Computed values

Q: What does r²SCAN+U give for LiAc₂WO₆ (P2₁/c, no. 14)?
A: The electron effective mass m* is 4.50 m_0.

Task: estimate the r²SCAN+rVV10 result for ordered Ba₀.₅Sr₀.₅Te (P4/mmm, no. 123).
Answer: electron effective mass m* 0.37 m_0

Q: What does DFT (r2SCAN) give for K₂Ta₄O₁₁ (R3̄c, no. 167)?
A: The electron effective mass m* is 1.60 m_0.

Task: estimate the DFT (r2SCAN) result for CaP (P6̄2m, no. 189).
Answer: electron effective mass m* 0.34 m_0